DFT results

Compound	System	Method	Remark	log10 of the forward rate constant from the adsorbed state (s⁻¹) at 250 °C
amorphous SiO2 with 4.1 OH per nm²	reaction O-H* + SiH(NMe2)3 → O-Si(NMe2)3* + H2 (SiH(NMe2)3 = tris(dimethylamino)silane), 1.45 nm² cell, gas at 10 Pa	transition-state theory on HSE06-D3(BJ)//r²SCAN+rVV10	r2SCAN+rVV10 missed its lab check on sticking probabilities; one patch of a glass that a learned potential made; the slab has a lower form; with estimated vibrations	-4.4